First-principles data

Calculations on a gain peak (mostly the symmetric Si-H stretch of SiH3 bonded to Si) in the infrared difference spectrum (after less before, reacting groups only, field normal to the surface, 20 cm-1 line width) of the step SiH3Cl(g) → SiH3* + Cl* (at two bonded surface atoms (bare Si and bare Si)) on H/Si(110) (H-capped everywhere but the reacting site) (1.3 nm² per periodic cell) with r2SCAN+rVV10 (remark: not checked against measurements; this method's intensities are noisy on Si and Ge, and weak ones by twofold or more; the product may have lower forms) yield an infrared intensity gained (per cell, as that of one line of the same height) of 18 km/mol. Calculations on a gain peak (mostly the O-H stretch of hydrogen-bonded OH bonded to Si; the higher in wavenumber of 2 such) in the infrared difference spectrum (after less before, reacting groups only, field normal to the surface, 20 cm-1 line width) of the step O-H* + SiPh(OMe)3 → O-SiPh(OMe)2* + MeOH on α-cristobalite SiO₂(101) with a single-silanol density of 4.9 nm⁻² (1.6 nm² per periodic cell) with r2SCAN+rVV10 (remark: not checked against measurements; the product may have lower forms) yield an infrared intensity gained (per cell, as that of one line of the same height) of 140 km/mol.